Computed values

According to r²SCAN, Sn2Pr in #65 has an elastic stiffness C11 of 112 GPa, an elastic stiffness C12 of 38.5 GPa, an elastic stiffness C13 of 45.1 GPa, an elastic stiffness C22 of 59.0 GPa, an elastic stiffness C23 of 42.3 GPa and an elastic stiffness C33 of 99.6 GPa.